Si3Ge (P-4m2) with Tl on 3.12% of the Ge sites (3.8×10²⁰ cm⁻³) (ordered alloy, periodic array of neutral dopants, at the undoped r2SCAN lattice, no spin-orbit coupling) was studied in HSE06 on r²SCAN geometries (remark: this method missed its lab check), where its optical (conductivity) effective mass of holes in the c direction (undoped host, RBA, same carrier density) equals 0.329 m_e and its optical effective mass perpendicular to the c axis of the undoped host in the rigid-band approximation at the same hole concentration equals 0.333 m_e. Within LAK on r²SCAN geometries, R3m InGaZnO₄ with W substituted for 4% of the Zn atoms (4.9×10²⁰ cm⁻³) (layered crystal, Ga and Zn never sharing a layer, neutral dopant supercell, cell not relaxed after doping (undoped r2SCAN lattice), 3m site, no spin-orbit) (remark: the same calculation in HSE06 missed its lab check) is found to have an optical effective mass for E ∥ c (pure host, rigid bands, equal electron count) of 0.426 m_e and an optical effective mass perpendicular to the c axis (undoped host, rigid bands, same electron concentration) of 0.412 m_e. InAlP2 (P-4m2) with Te on 1.56% of the P sites (3.4×10²⁰ cm⁻³) (ordered alloy, periodic array of neutral dopants, at the undoped r2SCAN lattice, no spin-orbit coupling) was studied in TASK on r²SCAN geometries (remark: the same calculation in HSE06 missed its lab check), where its optical effective mass for E ∥ c (pure host, rigid bands, equal electron count) equals 0.390 m_e and its optical effective mass perpendicular to the c axis (undoped host, rigid bands, same electron concentration) equals 0.590 m_e. Within DFT-r2SCAN, zinc-doped InAlP₂ (P-4m2) containing 6.8×10²⁰ cm⁻³ of substitutional Zn_In (6.25% of that sublattice) (long-range-ordered alloy, regularly spaced neutral dopants, constrained to the pristine r2SCAN cell, no SO coupling) (remark: the same calculation in HSE06 missed its lab check) is found to have an optical (conductivity) effective mass of holes in the c direction (undoped host, RBA, same carrier density) of 0.747 m_e and an optical effective mass perpendicular to the c axis of the undoped host in the rigid-band approximation at the same hole concentration of 0.625 m_e. oxygen-doped P6₃mc InN with 2.78% substitution on the nitrogen sublattice (8.9×10²⁰ dopant atoms/cm³) (neutral dopants in a periodic supercell, undoped r2SCAN lattice parameters, without SOC) was studied in LAK on r²SCAN geometries (remark: the same calculation in HSE06 missed its lab check), where its optical effective mass for E ∥ c (pure host, rigid bands, equal electron count) equals 0.391 m_e and its optical effective mass perpendicular to the c axis (undoped host, rigid bands, same electron concentration) equals 0.425 m_e. Zn-substituted InAlP₂ (P-4m2, 12.5% of the In sublattice, dopant concentration 1.4×10²¹ cm⁻³) (long-range-ordered alloy, regularly spaced neutral dopants, constrained to the pristine r2SCAN cell, no SO coupling) was studied in DFT-r2SCAN (remark: the same calculation in HSE06 missed its lab check), where its optical (conductivity) effective mass of holes in the c direction (undoped host, RBA, same carrier density) equals 0.723 m_e and its optical effective mass perpendicular to the c axis of the undoped host in the rigid-band approximation at the same hole concentration equals 0.680 m_e. beryllium-doped Si₃Ge (P-4m2) containing 7.5×10²⁰ cm⁻³ of substitutional Be_Ge (6.25% of that sublattice) (long-range-ordered alloy, regularly spaced neutral dopants, constrained to the pristine r2SCAN cell, no SO coupling) was studied in LAK on r²SCAN geometries (remark: the same calculation in HSE06 missed its lab check), where its optical (conductivity) effective mass of holes in the c direction (undoped host, RBA, same carrier density) equals 0.390 m_e and its optical effective mass perpendicular to the c axis of the undoped host in the rigid-band approximation at the same hole concentration equals 0.388 m_e. InGaZnO4 (R3m) with W on 6.25% of the Zn sites (7.7×10²⁰ cm⁻³) (crystal with Ga and Zn in separate layers, periodic array of neutral dopants, at the undoped r2SCAN lattice, site symmetry 3m, no spin-orbit coupling) was studied in LAK on r²SCAN geometries (remark: the same calculation in HSE06 missed its lab check), where its optical effective mass for E ∥ c (pure host, rigid bands, equal electron count) equals 0.604 m_e and its optical effective mass perpendicular to the c axis (undoped host, rigid bands, same electron concentration) equals 0.456 m_e. HfS₂ (P-3m1) with 1.04% N substitution for S (3.1×10²⁰ cm⁻³) (bulk layered material, ordered neutral dopants, lattice constants fixed at pristine r2SCAN+rVV10 values, SOC neglected) was studied in TASK on r²SCAN+rVV10 geometries (remark: the same calculation in HSE06 missed its lab check), where its optical (conductivity) effective mass of holes in the c direction (undoped host, RBA, same carrier density) equals 0.393 m_e and its optical effective mass perpendicular to the c axis of the undoped host in the rigid-band approximation at the same hole concentration equals 2.52 m_e. Within TASK on r²SCAN geometries, boron-doped Si₃Ge (P-4m2) containing 3.8×10²⁰ cm⁻³ of substitutional B_Si (1.04% of that sublattice) (ordered-alloy host, neutral dopant superlattice, 4 Si nearest neighbors, lattice fixed at the undoped r2SCAN value, -42m site, without SOC) (remark: the same calculation in HSE06 missed its lab check; another form is close in energy, and other methods may prefer it) is found to have an optical (conductivity) effective mass of holes in the c direction (undoped host, RBA, same carrier density) of 0.293 m_e and an optical effective mass perpendicular to the c axis of the undoped host in the rigid-band approximation at the same hole concentration of 0.296 m_e. R3m InGaZnO₄ with 11.1% of the Zn atoms replaced by Sc (1.4×10²¹ cm⁻³) (non-SOC calculation, crystal with distinct Ga and Zn layers, ordered array of charge-neutral dopants, undoped lattice constants from r2SCAN) was studied in TASK on r²SCAN geometries (remark: the same calculation in HSE06 missed its lab check), where its optical effective mass for E ∥ c (pure host, rigid bands, equal electron count) equals 0.557 m_e and its optical effective mass perpendicular to the c axis (undoped host, rigid bands, same electron concentration) equals 0.444 m_e. Within LAK on r²SCAN geometries, Si3Ge (P-4m2) with Bi on 1.56% of the Ge sites (1.9×10²⁰ cm⁻³) (ordered alloy, periodic array of neutral dopants, at the undoped r2SCAN lattice, no spin-orbit coupling) (remark: the same calculation in HSE06 missed its lab check) is found to have an optical effective mass for E ∥ c (pure host, rigid bands, equal electron count) of 0.315 m_e and an optical effective mass perpendicular to the c axis (undoped host, rigid bands, same electron concentration) of 0.557 m_e.